| compound | system | functional | remark | result |
|---|---|---|---|---|
| the aqueous cleavage of the Si-N bond of Si(OH)3-NH2 (a cluster model of silicon nitride) by OH⁻ with N(CH3)4⁺ | 3 further explicit waters, etchant at 1 mol/L, its parts already together, associative path | LC-ωPBE-D3(BJ)/SMD//B3LYP-D4 | this method missed its lab check; ωB97M-V's Si-N barriers are far below those from measured etch rates | ΔG‡(25 °C, largest rise from reactants or any earlier minimum) 50.0 kJ mol⁻¹; log10(k_Eyring/s⁻¹) per bond at 25 °C with 1 mol/L pre-associated etchant 4.0 |
| gaseous NbMe5⁻ | doublet, anion of: pentamethylniobium | ωB97X-D3(BJ) | - | Hirshfeld charge q(Nb) 0.64 e; least positive methyl ligand charge (Hirshfeld) -0.35 e; maximum Hirshfeld charge on a single methyl ligand -0.29 e; Hirshfeld ρ_s(Nb) 0.85; lowest spin population on any one methyl ligand from Hirshfeld analysis 0.02; maximum Hirshfeld spin population on a single CH3 ligand 0.04 |
| beta-Si3N4 | As dopant on a N site (AsN), charge -1, spin 1/2, on the N site with 3 Si at a mean 1.74 Å, about C1 symmetry, nucleus: As with 3 Si at 2.15 to 2.25 Å, part of the defect, 2.25 Å from the atom with the most spin | r2SCAN on HSE06 geometries | this charge is never the stable one | arsenic-75 quadrupolar coupling constant C_Q 46.4 MHz; Voronoi atomic spin population ρ 0.004 electrons |
| Yb in place of Al at the 180° domain wall on (11-20) in wurtzite AlN | the armchair inversion boundary, charge 0, one defect per 107 Å² of wall | r2SCAN+rVV10 | not checked against measurements | defect–domain-wall binding energy (positive = attractive) 0.028 eV; absolute energy difference between the two domains 0.000 eV |